Calculated properties

With HSE06 at r2SCAN's lattice, we obtain for the arsenic–carbon complex (As_C–C_i) in diamond (C) (q = -1, point group Cs) (remark: the defect has a further local mode, which wasn't calculated) an average distance between the defect C atom and 3 neighboring C atoms of 1.362 Å.
With RPBE at r2SCAN's lattice, we obtain for the carbon–nitrogen complex (C_Si–N_C) in 4H-SiC (#186) (4H polytype, charge state 0, point group Cs) an average distance between the defect C atom and 3 neighboring C atoms of 1.563 Å and an average distance between the defect N atom and 3 neighboring Si atoms of 1.778 Å.